- Ta2O5 [Cmmm], neutral Au interstitial, 28-atom cell, from the pure elements: DFT-PBEsol E_form 3.40 eV
- Nb5S4 [I4/m], (101) surface, 6.2 Å film: r2SCAN+SOC (remark: doubtful: it includes the strain energy of another functional's geometry) surface energy per unit area 1.46 J m-2
- La2Pd4P3 [C2], neutral P vacancy (6-fold site), 36-atom cell: DFT-PBEsol DOS near EF (about ±0.4 eV) 0.346 states/eV per atom
- Ir10CoAu [C2/m]: TPSS (remark: doubtful: it includes the strain energy of another functional's geometry) E_mix (ref. Ir5Au and Ir5Co, both Cmmm) 23.77 meV/atom
- Ti3Ta3C4Si2 [P-3m1], neutral carbon interstitial (C_i), relative to the pure elements, supercell of 48 atoms: DFT (r2SCAN) E_form 0.32 eV
- ordered Mg0.5Zn0.5O (100) surface [P4/nmm], t_film = 9.0 Å: r2SCAN+rVV10 EA 3.48 eV
- β-RbCrCl3 [C2/m]: DFT-PBEsol (remark: not the ground state) cell volume per atom 25.8 Å³ per atom
- Cs3LaI6 [P4_2/m], chlorine incorporated on the iodine sublattice (Cl_I) (5-fold site), 1 out of 24: SevenNet-l3i5+D3(BJ) (machine-learned potential) substitution energy E_sub -0.77 eV